B₂AsBi (R3m), uniaxial strain ε = -1% along [112̄0]; r²SCAN; energy difference ΔE with respect to the unstrained lattice: 1.152 meV atom⁻¹; longitudinal stress in uniaxial tension (+) or compression (−): -2.183 GPa
Zr₄N₂O₅ (I4cm), under biaxial strain of +1% in the (110) plane; MACE-MPA-0+D3(BJ) (machine-learned potential); energy difference ΔE with respect to the unstrained lattice: 2.651 meV atom⁻¹; average in-plane normal stress (+ tensile, − compressive): 3.447 GPa
Pd₁₂AuSn₃ (P4/mmm), uniaxial strain ε = +2% along [001]; PET-OMat-S (machine-learned potential); energy difference ΔE with respect to the unstrained lattice: 1.661 meV atom⁻¹; longitudinal stress in uniaxial tension (+) or compression (−): 1.659 GPa
BaRh₃Zn₂ (P6/mmm), under biaxial strain of -1.2% in the (0001) plane; PET-OMat-S (machine-learned potential); energy difference ΔE with respect to the unstrained lattice: 3.034 meV atom⁻¹; average in-plane normal stress (+ tensile, − compressive): -2.213 GPa
double perovskite NaLa₂TaO₆, under biaxial strain of -1% in the (001) plane; PET-OMAD-S (machine-learned potential); energy difference ΔE with respect to the unstrained lattice: 1.505 meV atom⁻¹; average in-plane normal stress (+ tensile, − compressive): -1.770 GPa
Zr₂TiS₂Se₄ (P3m1), under biaxial strain of -1% in the (0001) plane; r²SCAN+D3(BJ)-ATM; energy difference ΔE with respect to the unstrained lattice: 2.322 meV atom⁻¹; average in-plane normal stress (+ tensile, − compressive): -1.482 GPa
rutile MoO2 (P42/mnm), +1.5% biaxial strain in the (110) plane; PET-OMat-S (machine-learned potential); energy difference ΔE with respect to the unstrained lattice: 8.375 meV atom⁻¹; average in-plane normal stress (+ tensile, − compressive): 7.295 GPa
L12 TiPd3 (Pm-3m), -1.2% uniaxial strain along [111]; MACE-MPA-0 (machine-learned potential); energy difference ΔE with respect to the unstrained lattice: 1.980 meV atom⁻¹; longitudinal stress in uniaxial tension (+) or compression (−): -3.518 GPa
ZrV₂C (Cmcm), under biaxial strain of -2.4% in the (010) plane; PET-OMat-S (machine-learned potential); energy difference ΔE with respect to the unstrained lattice: 17.31 meV atom⁻¹; average in-plane normal stress (+ tensile, − compressive): -9.060 GPa
alpha-cristobalite GeO₂ (P4₁2₁2), uniaxial strain ε = +1% along [100]; PET-OMAD-S (machine-learned potential); energy difference ΔE with respect to the unstrained lattice: 0.168 meV atom⁻¹; longitudinal stress in uniaxial tension (+) or compression (−): 0.380 GPa
rock-salt SnTe (Fm3̄m), uniaxially strained by +1.5% along [111], zero transverse strain; TM; energy difference ΔE with respect to the unstrained lattice: 0.946 meV atom⁻¹; longitudinal stress in uniaxial tension (+) or compression (−): 0.809 GPa
MgCoIrSn (F4̄3m), under biaxial strain of +1.5% in the (110) plane; MACE-MPA-0 (machine-learned potential); energy difference ΔE with respect to the unstrained lattice: 5.155 meV atom⁻¹; average in-plane normal stress (+ tensile, − compressive): 3.427 GPa
Sn₄Si₃Ge (P3m1), under biaxial strain of -0.75% in the (0001) plane; GGA-PBEsol; energy difference ΔE with respect to the unstrained lattice: 1.514 meV atom⁻¹; average in-plane normal stress (+ tensile, − compressive): -1.081 GPa
Mg2Y6N (Fm-3m), -2.4% biaxial strain in the (001) plane, other dimensions held; MACE-MPA-0 (machine-learned potential); energy difference ΔE with respect to the unstrained lattice: 10.90 meV atom⁻¹; average in-plane normal stress (+ tensile, − compressive): -2.813 GPa
Ba₃SrNi₄O₈ (Imm2), uniaxial strain ε = -1% along [001]; rigid-ion Morse (force field) (remark: doubtful: it relaxed to a cell whose proportions differ from the given one's by over 8%); energy difference ΔE with respect to the unstrained lattice: 0.371 meV atom⁻¹; longitudinal stress in uniaxial tension (+) or compression (−): -0.706 GPa
Sn7S2Se2Te3 (R-3m), -2.4% biaxial strain in the (0001) plane; GGA-PBEsol; energy difference ΔE with respect to the unstrained lattice: 6.922 meV atom⁻¹; average in-plane normal stress (+ tensile, − compressive): -1.653 GPa
HfNiAl (P6̄2m), uniaxially strained by -3.6% along [11̄00], zero transverse strain; GGA-PBEsol (remark: doubtful); energy difference ΔE with respect to the unstrained lattice: 16.50 meV atom⁻¹
SrLa2Cu3Ag3 (P-62m), +0.8% uniaxial strain along [11-20]; PET-MAD-S 1.6 (machine-learned potential); energy difference ΔE with respect to the unstrained lattice: 0.150 meV atom⁻¹; longitudinal stress in uniaxial tension (+) or compression (−): 0.309 GPa
LuVNO (P4/mmm), under biaxial strain of +1.5% in the (001) plane; PET-OMat-S (machine-learned potential); energy difference ΔE with respect to the unstrained lattice: 6.568 meV atom⁻¹; average in-plane normal stress (+ tensile, − compressive): 5.607 GPa
Ca3Mg (Cmcm), +1.5% uniaxial strain along [001], other dimensions held; r²SCAN (remark: doubtful); energy difference ΔE with respect to the unstrained lattice: 0.873 meV atom⁻¹
K₂LiScBr₆ (I4/m), under biaxial strain of +0.75% in the (001) plane; GGA-PBEsol; energy difference ΔE with respect to the unstrained lattice: 0.194 meV atom⁻¹; average in-plane normal stress (+ tensile, − compressive): 0.232 GPa
Zn₂GeO₄ (R3̄), uniaxially strained by -3% along [0001], zero transverse strain; rigid-ion Morse (force field); energy difference ΔE with respect to the unstrained lattice: 8.337 meV atom⁻¹; longitudinal stress in uniaxial tension (+) or compression (−): -6.841 GPa
Sr₂TaNO₃ (Immm), under biaxial strain of +1.5% in the (001) plane; GGA-PBEsol; energy difference ΔE with respect to the unstrained lattice: 5.981 meV atom⁻¹; average in-plane normal stress (+ tensile, − compressive): 4.539 GPa
MnCu4S5 (I-4), +1% biaxial strain in the (001) plane; MACE-MPA-0 (machine-learned potential); energy difference ΔE with respect to the unstrained lattice: 0.589 meV atom⁻¹; average in-plane normal stress (+ tensile, − compressive): 0.529 GPa
Ba₄NiAgO₈ (Cmmm), uniaxial strain ε = +2% along [100]; PET-OMat-S (machine-learned potential); energy difference ΔE with respect to the unstrained lattice: 2.180 meV atom⁻¹; longitudinal stress in uniaxial tension (+) or compression (−): 2.106 GPa
Sc2TeS (R3m), +2% biaxial strain in the (10-10) plane, other dimensions held; PET-OMat-S (machine-learned potential); energy difference ΔE with respect to the unstrained lattice: 10.45 meV atom⁻¹; average in-plane normal stress (+ tensile, − compressive): 3.663 GPa
MoPt3 (Pm-3m), +0.75% biaxial strain in the (001) plane; SevenNet-0 (machine-learned potential); energy difference ΔE with respect to the unstrained lattice: 0.811 meV atom⁻¹; average in-plane normal stress (+ tensile, − compressive): 1.081 GPa
Sr₆In₂O (Fm3̄m), uniaxially strained by +1% along [111], zero transverse strain; MACE-MPA-0 (machine-learned potential); energy difference ΔE with respect to the unstrained lattice: 0.552 meV atom⁻¹; longitudinal stress in uniaxial tension (+) or compression (−): 0.516 GPa
SrO (P6₃/mmc), under biaxial strain of +1% in the (112̄0) plane; PET-OMat-S+D3(BJ) (machine-learned potential); energy difference ΔE with respect to the unstrained lattice: 2.120 meV atom⁻¹; average in-plane normal stress (+ tensile, − compressive): 1.945 GPa
TlFeSe₂ (C2/m), uniaxial strain ε = -1% along [010]; HSE03 (remark: not the ground state; doubtful); energy difference ΔE with respect to the unstrained lattice: 0.687 meV atom⁻¹; longitudinal stress in uniaxial tension (+) or compression (−): -0.787 GPa
Mo₃Rh (Pm3̄n), under biaxial strain of -0.75% in the (110) plane; MACE-MPA-0 (machine-learned potential); energy difference ΔE with respect to the unstrained lattice: 1.782 meV atom⁻¹; average in-plane normal stress (+ tensile, − compressive): -2.494 GPa
MgZnSSe (R3m), under biaxial strain of -2% in the (101̄0) plane; CHGNet 0.3.0+D3(BJ) (machine-learned potential); energy difference ΔE with respect to the unstrained lattice: 2.445 meV atom⁻¹; average in-plane normal stress (+ tensile, − compressive): -0.776 GPa